Computed values

r2SCAN predicts that HfGe2BiO8 (100) (space group I-4m2) (10.2 Å thick film) has an average nearest-neighbor distance of 1.824 angstrom, a slab thickness between the outermost nuclei of 9.329 angstrom and a smallest interatomic separation of 1.730 angstrom.